Relaxed structures from a DFT study of Hf(NEtMe)4 adsorbed on bare GaN(10-10)

They can include metastable forms and reference structures, such as a clean host or a free molecule. Learned potentials proposed many of the starting structures, and made any amorphous part.

A slab (C12Ga88H32HfN92), relaxed in r2SCAN+rVV10 with the first 88 atoms held:
225
Lattice="14.069 0 0 -4.8031 12.853 0 0 0 33" pbc="T T F"
N 3.445 1.013 5
N 9.403 2.182 5
N 1.293 3.35 5
N 7.251 4.519 5
N -0.86 5.687 5
N 5.099 6.856 5
N 11.057 8.024 5
N 2.946 9.193 5
N 8.905 10.361 5
N 0.794 11.529 5
N 6.753 12.698 5
Ga 12.874 1.059 5.248
Ga 4.763 2.227 5.248
Ga 10.721 3.396 5.248
Ga 2.611 4.564 5.248
Ga 8.569 5.732 5.248
Ga 0.458 6.901 5.248
Ga 6.417 8.069 5.248
Ga -1.694 9.238 5.248
Ga 4.264 10.406 5.248
Ga -3.846 11.575 5.248
Ga 2.112 12.743 5.248
Ga 10.024 0.594 5.796
Ga 1.913 1.762 5.796
Ga 7.872 2.93 5.796
Ga -0.239 4.099 5.796
Ga 5.719 5.267 5.796
Ga -2.392 6.436 5.796
Ga 3.567 7.604 5.796
Ga 9.525 8.773 5.796
Ga 1.415 9.941 5.796
Ga 7.373 11.11 5.796
Ga -0.738 12.278 5.796
N 0.483 0.445 5.881
N 6.441 1.613 5.881
N 12.4 2.782 5.881
N 4.289 3.95 5.881
N 10.247 5.119 5.881
N 2.137 6.287 5.881
N 8.095 7.455 5.881
N -0.016 8.624 5.881
N 5.943 9.793 5.881
N -2.168 10.961 5.881
N 3.791 12.129 5.881
N 10.475 1.009 7.729
N 2.364 2.178 7.729
N 8.323 3.346 7.729
N 0.212 4.514 7.729
N 6.17 5.683 7.729
N -1.94 6.851 7.729
N 4.018 8.02 7.729
N 9.976 9.188 7.729
N 1.866 10.357 7.729
N 7.824 11.525 7.729
N -0.287 12.694 7.729
Ga 5.942 1.153 7.779
Ga 11.9 2.322 7.779
Ga 3.789 3.49 7.779
Ga 9.748 4.659 7.779
Ga 1.637 5.827 7.779
Ga 7.595 6.995 7.779
Ga -0.515 8.164 7.779
Ga 5.443 9.332 7.779
Ga -2.667 10.501 7.779
Ga 3.291 11.669 7.779
Ga 9.249 12.838 7.779
N 7.502 0.431 8.649
Ga 2.98 0.585 8.622
N 13.46 1.599 8.649
Ga 8.939 1.754 8.622
N 5.35 2.768 8.649
Ga 0.828 2.922 8.622
N 11.308 3.936 8.649
Ga 6.787 4.091 8.622
N 3.197 5.104 8.649
Ga -1.324 5.259 8.622
N 9.156 6.273 8.649
Ga 4.634 6.428 8.622
N 1.045 7.441 8.649
Ga 10.592 7.596 8.622
N 7.003 8.61 8.649
Ga 2.482 8.765 8.622
N -1.107 9.778 8.649
Ga 8.44 9.933 8.622
N 4.851 10.947 8.649
Ga 0.33 11.101 8.622
N -3.26 12.115 8.649
Ga 6.288 12.27 8.622
N 3.456 1.003 10.487
Ga 12.99 1.165 10.505
N 9.409 2.186 10.47
Ga 4.887 2.329 10.508
N 1.297 3.349 10.481
Ga 10.84 3.508 10.502
N 7.258 4.509 10.487
Ga 2.731 4.674 10.505
N -0.857 5.687 10.48
Ga 8.686 5.843 10.509
N 5.101 6.86 10.479
Ga 0.58 7.014 10.509
N 11.057 8.026 10.479
Ga 6.536 8.185 10.509
N 2.939 9.201 10.483
Ga -1.572 9.35 10.509
N 8.902 10.365 10.482
Ga 4.375 10.521 10.51
N 0.793 11.53 10.475
Ga -3.722 11.683 10.509
N 6.742 12.704 10.485
Ga 2.224 12.843 10.491
Ga 1.893 1.73 11.343
Ga -0.265 4.073 11.344
Ga 5.696 5.244 11.339
Ga 11.653 6.415 11.348
Ga 3.537 7.586 11.343
Ga 7.342 11.093 11.348
N 0.46 0.425 11.399
Ga 9.989 0.592 11.374
N 6.439 1.579 11.403
N 12.376 2.762 11.396
Ga 7.871 2.893 11.373
N 4.272 3.929 11.393
N 10.226 5.099 11.401
N 2.119 6.264 11.4
N 8.072 7.439 11.404
N -0.04 8.6 11.395
Ga 9.501 8.753 11.35
N 5.916 9.779 11.403
Ga 1.369 9.928 11.378
N -2.192 10.938 11.4
N 3.757 12.128 11.41
Ga -0.753 12.233 11.385
N 10.463 1.029 13.242
N 2.388 2.194 13.248
N 8.356 3.325 13.247
N 0.23 4.53 13.244
N 6.191 5.712 13.241
N -1.918 6.87 13.244
N 4.04 8.038 13.248
N 10 9.21 13.248
N 1.874 10.38 13.235
Ga 0.015 0.002 13.326
Ga 5.959 1.163 13.275
Ga 11.913 2.339 13.308
Ga 3.818 3.512 13.312
Ga 9.765 4.675 13.32
Ga 1.66 5.851 13.329
Ga 7.62 7.03 13.335
Ga -0.492 8.218 13.331
Ga 5.461 9.365 13.327
Ga -2.604 10.515 13.337
N 7.838 11.548 13.251
Ga 3.3 11.68 13.284
N -0.257 12.698 13.257
Ga 6.693 3.99 13.833
Ga 2.868 0.461 13.864
Ga 0.705 2.806 13.862
Ga -1.451 5.146 13.865
Ga 4.508 6.314 13.87
Ga 10.473 7.484 13.872
Ga 2.348 8.659 13.852
Ga 8.323 9.825 13.873
Ga 6.165 12.176 13.881
N 13.452 1.597 14.119
N 5.378 2.768 14.071
N 11.301 3.927 14.135
N 3.195 5.092 14.135
N 9.151 6.267 14.134
N 1.04 7.435 14.124
N 6.994 8.62 14.14
N -1.089 9.786 14.136
N 4.83 10.962 14.122
N -3.261 12.107 14.13
Ga 8.922 1.718 14.173
Ga 0.287 11.048 14.165
N 7.463 0.405 14.257
H 11.861 0.694 15.616
H 4.902 1.859 15.992
H 2.237 9.851 16.038
N 9.044 1.897 16.138
H 7.513 3.363 16.12
H 9.169 4.036 16.15
N 0.84 11.442 16.073
H 4.362 10.27 16.247
H -1.207 10.966 16.325
H 5.721 12.535 16.349
Hf 7.319 0.222 16.4
H 10.974 2.683 16.445
H 0.562 9.341 16.356
H -0.829 12.682 16.375
C 11.187 0.544 16.471
C 8.525 3.226 16.514
C 1.308 10.123 16.55
H 4.002 3.94 16.694
C -0.488 11.7 16.714
C 10.39 1.81 16.763
H 5.743 4.074 16.889
C 4.956 2.048 17.069
H 11.855 0.312 17.303
C 4.855 3.559 17.26
C 4.375 10.561 17.296
H 4.072 1.59 17.546
N 3.72 11.846 17.474
N 6.159 1.408 17.607
H 8.44 3.31 17.604
H 1.549 10.139 17.615
H 5.432 10.628 17.592
H 10.248 1.903 17.847
H 3.917 9.773 17.906
C -0.515 11.654 18.233
H 4.721 3.832 18.308
H -0.402 10.636 18.608
H -1.482 12.021 18.583
H 8.584 0.657 18.743
H 0.265 12.277 18.669
C 4.096 12.459 18.742
H 5.194 12.492 18.817
C 6.256 1.703 19.029
H 6.616 2.722 19.22
H 5.266 1.621 19.502
H 6.912 1.013 19.553
H 2.443 11.676 19.909
C 3.532 11.752 19.97
H 3.934 10.742 20.055
H 3.791 12.292 20.884

A slab (C12Ga88H32HfN92), relaxed in r2SCAN+rVV10 with the first 88 atoms held:
225
Lattice="14.069 0 0 -4.8031 12.853 0 0 0 33" pbc="T T F"
N 3.445 1.013 5
N 9.403 2.182 5
N 1.293 3.35 5
N 7.251 4.519 5
N -0.86 5.687 5
N 5.099 6.856 5
N 11.057 8.024 5
N 2.946 9.193 5
N 8.905 10.361 5
N 0.794 11.529 5
N 6.753 12.698 5
Ga 12.874 1.059 5.248
Ga 4.763 2.227 5.248
Ga 10.721 3.396 5.248
Ga 2.611 4.564 5.248
Ga 8.569 5.732 5.248
Ga 0.458 6.901 5.248
Ga 6.417 8.069 5.248
Ga -1.694 9.238 5.248
Ga 4.264 10.406 5.248
Ga -3.846 11.575 5.248
Ga 2.112 12.743 5.248
Ga 10.024 0.594 5.796
Ga 1.913 1.762 5.796
Ga 7.872 2.93 5.796
Ga -0.239 4.099 5.796
Ga 5.719 5.267 5.796
Ga -2.392 6.436 5.796
Ga 3.567 7.604 5.796
Ga 9.525 8.773 5.796
Ga 1.415 9.941 5.796
Ga 7.373 11.11 5.796
Ga -0.738 12.278 5.796
N 0.483 0.445 5.881
N 6.441 1.613 5.881
N 12.4 2.782 5.881
N 4.289 3.95 5.881
N 10.247 5.119 5.881
N 2.137 6.287 5.881
N 8.095 7.455 5.881
N -0.016 8.624 5.881
N 5.943 9.793 5.881
N -2.168 10.961 5.881
N 3.791 12.129 5.881
N 10.475 1.009 7.729
N 2.364 2.178 7.729
N 8.323 3.346 7.729
N 0.212 4.514 7.729
N 6.17 5.683 7.729
N -1.94 6.851 7.729
N 4.018 8.02 7.729
N 9.976 9.188 7.729
N 1.866 10.357 7.729
N 7.824 11.525 7.729
N -0.287 12.694 7.729
Ga 5.942 1.153 7.779
Ga 11.9 2.322 7.779
Ga 3.789 3.49 7.779
Ga 9.748 4.659 7.779
Ga 1.637 5.827 7.779
Ga 7.595 6.995 7.779
Ga -0.515 8.164 7.779
Ga 5.443 9.332 7.779
Ga -2.667 10.501 7.779
Ga 3.291 11.669 7.779
Ga 9.249 12.838 7.779
N 7.502 0.431 8.649
Ga 2.98 0.585 8.622
N 13.46 1.599 8.649
Ga 8.939 1.754 8.622
N 5.35 2.768 8.649
Ga 0.828 2.922 8.622
N 11.308 3.936 8.649
Ga 6.787 4.091 8.622
N 3.197 5.104 8.649
Ga -1.324 5.259 8.622
N 9.156 6.273 8.649
Ga 4.634 6.428 8.622
N 1.045 7.441 8.649
Ga 10.592 7.596 8.622
N 7.003 8.61 8.649
Ga 2.482 8.765 8.622
N -1.107 9.778 8.649
Ga 8.44 9.933 8.622
N 4.851 10.947 8.649
Ga 0.33 11.101 8.622
N -3.26 12.115 8.649
Ga 6.288 12.27 8.622
Ga 7.041 0.004 10.513
N 3.441 1.013 10.479
Ga 12.99 1.169 10.518
N 9.397 2.19 10.487
Ga 4.884 2.338 10.511
N 1.288 3.345 10.481
Ga 10.829 3.513 10.523
N 7.238 4.524 10.483
Ga 2.732 4.668 10.509
N -0.867 5.689 10.485
Ga 8.679 5.816 10.472
N 5.104 6.838 10.481
Ga 0.583 7.007 10.507
N 11.065 8.032 10.47
Ga 6.507 8.174 10.469
N 2.958 9.183 10.479
Ga -1.568 9.353 10.502
N 8.909 10.376 10.47
Ga 4.39 10.511 10.512
N 0.8 11.529 10.48
Ga -3.727 11.7 10.506
N 6.763 12.681 10.5
Ga 10.002 0.572 11.349
Ga -0.264 4.075 11.35
Ga 11.647 6.426 11.344
N 8.098 7.456 11.311
Ga 9.519 8.785 11.337
Ga 1.4 9.914 11.341
Ga -0.757 12.261 11.348
N 0.452 0.422 11.425
N 6.42 1.591 11.401
Ga 1.889 1.74 11.363
N 12.368 2.771 11.413
Ga 7.826 2.924 11.382
N 4.254 3.916 11.398
N 10.202 5.131 11.441
Ga 5.67 5.219 11.412
N 2.108 6.258 11.395
Ga 3.549 7.553 11.367
N -0.036 8.603 11.397
N 5.943 9.755 11.409
N -2.19 10.947 11.393
Ga 7.376 11.069 11.399
N 3.778 12.105 11.405
Ga 7.563 6.988 13.059
N 8.341 3.375 13.24
N 0.24 4.533 13.247
N 4.02 8.028 13.214
N 9.977 9.189 13.198
N 1.887 10.379 13.244
N -0.261 12.725 13.245
N 10.51 1.02 13.255
Ga 5.968 1.221 13.339
N 2.397 2.204 13.254
Ga 11.917 2.359 13.345
Ga 9.732 4.696 13.347
N 6.177 5.682 13.255
Ga 1.708 5.837 13.332
N -1.952 6.871 13.253
Ga -0.487 8.185 13.315
Ga 5.452 9.32 13.282
Ga -2.657 10.525 13.3
N 7.865 11.45 13.321
Ga 3.326 11.691 13.335
Ga 3.858 3.546 13.351
Ga 9.259 12.834 13.362
Ga 2.861 0.479 13.875
Ga 8.824 1.656 13.865
Ga 0.715 2.804 13.875
Ga -1.43 5.154 13.862
Ga 10.461 7.515 13.891
Ga 2.358 8.645 13.851
Ga 0.208 11 13.855
Ga 6.191 12.144 13.871
N 7.51 0.433 14.126
N 13.45 1.598 14.14
N 5.371 2.788 14.148
N 11.29 3.975 14.141
N 3.222 5.118 14.146
Ga 4.571 6.402 14.145
N 1.034 7.428 14.125
N -1.112 9.783 14.104
N 4.874 10.922 14.117
Ga 6.751 4.043 14.175
N 6.957 8.453 14.16
Ga 8.4 9.758 14.156
N -3.257 12.103 14.151
N 9.02 6.372 14.263
H -2.477 8.71 15.456
H 5.231 9.185 15.677
H 9.539 4.727 15.826
Hf 7.451 7.092 15.862
H 8.927 3.092 15.968
N 7.409 4.62 15.995
N 5.124 7.071 16.003
H 3.615 8.596 15.994
N 8.686 9.298 16.061
C 4.677 8.452 16.249
H 6.846 1.868 16.343
C 8.766 4.13 16.299
H 2.357 6.622 16.336
H 6.777 10.218 16.292
H 10.659 7.409 16.355
C -3.018 8.431 16.375
H 5.494 3.932 16.522
H -3.681 10.46 16.548
H 4.378 5.197 16.577
C 9.989 9.454 16.741
C 7.758 10.204 16.772
H 8.145 11.233 16.773
C 6.487 3.928 16.959
C 4.395 6.199 16.986
H -2.219 8.427 17.121
C 6.787 2.463 17.257
C 2.939 6.557 17.258
H 4.754 8.711 17.308
H 8.945 4.123 17.376
H 9.379 6.221 17.484
H 5.953 2.067 17.842
H 7.697 2.31 17.839
H 2.814 7.48 17.826
H 9.803 9.393 17.821
H 7.629 9.897 17.814
H 6.456 4.503 17.891
H 2.51 5.747 17.853
H 4.956 6.179 17.925
N 7.56 7.16 17.908
C 8.858 6.664 18.347
H 9.496 7.499 18.678
H 5.98 8.326 18.655
C 6.837 7.759 19.008
H 8.124 4.819 19.248
C 8.819 5.63 19.471
H 9.812 5.203 19.622
H 7.476 8.447 19.584
H 6.461 7.006 19.714
H 8.511 6.09 20.41

The free adsorbate (C12H32HfN4), relaxed in r2SCAN+rVV10:
49
C12H32HfN4
Hf -0.121 -0.098 -0.034
C 1.737 -0.845 3.559
C 1.892 -0.438 2.097
N 1.089 -1.209 1.161
C 1.404 -2.621 1.136
H 0.687 -0.824 3.857
H 2.118 -1.852 3.732
H 2.294 -0.165 4.206
H 2.959 -0.492 1.821
H 1.608 0.623 2.002
H 2.479 -2.791 0.967
H 1.134 -3.134 2.067
H 0.857 -3.111 0.328
C -1.122 3.616 0.486
C -1.856 2.293 0.29
N -1.294 1.176 1.035
C -1.538 1.245 2.459
H -0.079 3.508 0.181
H -1.145 3.936 1.528
H -1.578 4.407 -0.114
H -2.92 2.413 0.552
H -1.841 2.043 -0.781
H -1.046 2.101 2.943
H -1.171 0.34 2.946
H -2.613 1.324 2.675
C 3.396 0.51 -1.915
C 2.393 1.359 -1.135
N 1.006 0.988 -1.356
C 0.492 1.451 -2.629
H 3.307 -0.538 -1.619
H 4.42 0.837 -1.721
H 3.225 0.575 -2.99
H 2.622 1.269 -0.067
H 2.539 2.422 -1.388
H -0.543 1.124 -2.764
H 1.061 1.066 -3.486
H 0.506 2.551 -2.696
C -3.362 -2.676 -0.77
C -2.787 -1.34 -1.233
N -1.341 -1.262 -1.159
C -0.656 -2.096 -2.13
H -4.453 -2.662 -0.817
H -3.063 -2.881 0.26
H -3.016 -3.501 -1.394
H -3.201 -0.54 -0.612
H -3.118 -1.146 -2.267
H -0.992 -1.881 -3.156
H -0.793 -3.171 -1.953
H 0.424 -1.903 -2.102
